Crystal  Symmetry  Method  Phonon contribution to the Helmholtz free energy (T = 50 K) [meV/atom]  Phonon contribution to the Helmholtz free energy (T = 100 K) [meV/atom]  Phonon contribution to the Helmholtz free energy (T = 200 K) [meV/atom]  Phonon contribution to the Helmholtz free energy (T = 298 K) [meV/atom]  Phonon contribution to the Helmholtz free energy (T = 600 K) [meV/atom]  Phonon contribution to the Helmholtz free energy (T = 1000 K) [meV/atom]
ScGeSbO6  P42nm  DFT-r2SCAN  76  75  69  57  -16  -167
CaC6  R-3m  DFT-r2SCAN  139  138  133  125  75  -35
CuNb(PO4)2  P21/m  DFT-r2SCAN  89  87  79  64  -12  -165
hexagonal Cl9Cr2Cs3  P63/mmc, no. 194  r2SCAN+U+rVV10  29  23  0.0  -34  -180  -434